First-principles data

crystal & symmetry & case & theory & remark & Sharvin conductance per unit width with EF shifted by -0.2 eV [G₀/nm] & Sharvin conductance per unit width with EF shifted by -0.1 eV [G₀/nm] & Sharvin conductance per unit width with EF shifted by +0.1 eV [G₀/nm] & Sharvin conductance per unit width with EF shifted by +0.2 eV [G₀/nm] \\
\hline
AlIr & Pm-3m & unsupported (110) film with a thickness of 1.48 nm, made, 7-layer slab at 300 K, current in the [001] direction & DFT (r2SCAN) & not checked against measurements & 12.2 & 11.8 & 10.7 & 9.59 \\